Simulation summary

crystal  case  method  remark  ⁷¹Ga quadrupolar coupling constant C_Q [MHz]
low-density non-crystalline InGaZnO4 (mass density 4.75 g/cm³)  Ga atom (bonded to 4 O; 3.03 Å from the defect) at interstitial H (charge -1; as H on metal; nearest metals Ga at 1.6 Å, In at 2.3 Å, Zn at 2.7 Å, Ga at 3.0 Å and Ga at 3.0 Å)  LAK on r2SCAN geometries  such values missed their lab check; a learned potential made the glass; usually not the lowest form at this charge; includes a lasting rearrangement of the glass  -5.8